SnZnS<sub>2</sub> [P4/mmm]
functional: LDA
remark: doubtful
electronic DOS in a window of about ±0.2 eV centered on the Fermi energy: 0.322 states/eV per atom

lead zirconate titanate 50/50 (Pb<sub>2</sub>ZrTiO<sub>6</sub>) [P4mm]
functional: PBEsol
remark: without LO-TO splitting
ω<sub>max</sub>(Γ): 763 1/cm

CdZnS<sub>2</sub> [P-4m2]
functional: PBE
remark: without LO-TO splitting
ω<sub>max</sub>(Γ): 291 1/cm

In<sub>2</sub>PSb [P-4m2]
functional: PBE+D3
E<sub>f</sub>: -0.15 eV atom⁻¹

lithia (Li<sub>2</sub>O) [Pn-3m]
functional: PBE
remark: doubtful
lowest optical phonon frequency at Γ (imaginary shown as negative): 21.97 1/cm

YRu3Si2 [P6/mmm]
functional: PET-OMat-S (machine-learned potential)
V/N: 16.2 Å^3/atom

SnGeS<sub>2</sub> [Pmn2<sub>1</sub>]
functional: LDA (VWN)
reciprocal of the direction-averaged inverse hole effective mass: 0.362 m_e

GaB<sub>2</sub>N<sub>3</sub> [Imm2], -0.8% biaxial strain parallel to (001)
functional: HSE06@PBE
calculated energy band gap: 4.08 eV

Hg<sub>2</sub>ZnTe<sub>3</sub> [C2], +1% biaxial strain parallel to (100)
functional: PBEsol
a-axis length: 7.379 Å
lattice constant b: 4.617 Å
lattice constant c: 10.14 Å
mass density: 8.175 g cm⁻³
mean NN distance: 2.682 Å
minimum first-shell distance around Te: 2.641 Å

SnO [Pmn21]
functional: PBEsol
calculated energy band gap: 1.22 eV
experiment: SnO (P4/nmm): band gap 0.7 eV (indirect, optical absorption)

AgCuSn [I4/mmm], uniaxial strain ε = +1% along [110]
functional: r²SCAN
V/N: 18.5 Å^3/atom

GaRu<sub>3</sub>C [Pm-3m]
functional: PET-OMat-S (machine-learned potential)
V/N: 13.0 Å^3/atom

L10 TiGa [P4/mmm], (001) plane strained biaxially by +2.4%, remaining dimensions unchanged
functional: WC
electronic DOS in a window of about ±0.2 eV centered on the Fermi energy: 0.734 states/eV per atom
mean carrier speed at the Fermi energy: 4.122 10⁵ m/s

NaLaSn<sub>2</sub>O<sub>6</sub> [Fm-3m]
functional: r²SCAN
V/N: 13.1 Å^3/atom

Ni8GeSi7 [Pm]
functional: MACE-MPA-0 (machine-learned potential)
remark: without LO-TO splitting
ω<sub>max</sub>(Γ): 363 1/cm

Sc<sub>2</sub>InGaO<sub>6</sub> [R3]
functional: MACE-MPA-0 (machine-learned potential)
V/N: 11.8 Å^3/atom

Nb<sub>4</sub>VN<sub>5</sub> [R-3m]
functional: PBEsol
electronic DOS in a window of about ±0.2 eV centered on the Fermi energy: 0.541 states/eV per atom

RuPtNi<sub>2</sub>Ge<sub>4</sub> [Pm], -1.2% biaxial strain parallel to (001)
functional: PBEsol
longest Ni bond length in the first coordination shell: 3.026 Å
strain along the (001) plane normal: 1.551 %

CsCdF2I [Pmmm], -0.5% biaxial strain in the (001) plane
functional: PET-OMat-S (machine-learned potential)
strain energy per atom: 0.245 meV atom⁻¹
average of the two in-plane principal stresses (tension taken as positive): -0.285 GPa

GaCuInO<sub>4</sub> [R3m], external pressure of 7.5 GPa
functional: SevenNet-l3i5 (machine-learned potential)
V/N: 11.4 Å^3/atom

VMnP [P4/nmm], +2% biaxial strain parallel to (110)
functional: PBE
a-axis length: 3.482 Å
lattice constant c: 6.183 Å
mass density: 6.066 g cm⁻³
mean NN distance: 2.397 Å
minimum first-shell distance around V: 2.448 Å
longest V bond length in the first coordination shell: 2.748 Å

Cu<sub>2</sub>InAlO<sub>4</sub> [C2/m]
functional: LDA
calculated smallest valence-to-conduction band gap at the same k-point: 1.222 eV

ScFe<sub>6</sub>Ge<sub>6</sub> [P6/mmm], AFM stacking of FM (0001) layers
functional: PBE
magnetic moment: 0.00 μB/atom

SnSi4Ge5 [I-4m2], -0.5% uniaxial strain along [110]
functional: GFN1-xTB (tight binding)
strain energy per atom: 0.132 meV atom⁻¹
uniaxial stress (tension positive): -0.351 GPa

LaSc<sub>2</sub>S<sub>4</sub>I [P4/mmm], -3% uniaxial deformation along [100], cell otherwise fixed
functional: PBEsol
strain energy per atom: 7.585 meV atom⁻¹
uniaxial stress (tension positive): -2.605 GPa

Ti<sub>4</sub>GaAl<sub>3</sub> [Pmmm], +1.5% biaxial strain parallel to (010)
functional: optB86b-vdW
remark: doubtful: it includes the strain energy of another functional's geometry
strain energy per atom: 8.563 meV atom⁻¹

In2Ga3Sb5 [R3m]
functional: r2SCAN+rVV10
remark: doubtful: it includes the strain energy of another functional's geometry
E<sub>f</sub>: -0.18 eV atom⁻¹

zinc(II) sulfide (ZnS) [P6<sub>3</sub>mc], +1.5% biaxial strain parallel to (0001)
functional: PBEsol
reciprocal of the direction-averaged inverse hole effective mass: 0.364 m_e
strain energy per atom: 3.726 meV atom⁻¹
average of the two in-plane principal stresses (tension taken as positive): 2.309 GPa
experiment: unstrained ZnS (phase not stated): hole mass 0.58 m_e

HfVN<sub>2</sub> [P4/mmm], -3.6% uniaxial deformation along [100], cell otherwise fixed
functional: PBE
remark: not the ground state
magnetic moment: 0.32 μB/atom

magnesium aluminum oxide (MgAl<sub>2</sub>O<sub>4</sub>) [Imma]
functional: r²SCAN
remark: doubtful: it includes the strain energy of another functional's geometry
E<sub>f</sub>: -3.28 eV atom⁻¹
experiment: MgAl2O4 (spinel, Fd-3m): formation enthalpy -2299.9 kJ/mol

IrPdNi6Si8 [Pm]
functional: PBEsol
electronic DOS in a window of about ±0.4 eV centered on the Fermi energy: 0.277 states/eV per atom

Zr<sub>3</sub>Ge<sub>3</sub>N<sub>8</sub> [R-3m]
functional: LDA (VWN)
electron effective mass m*: 0.54 m_e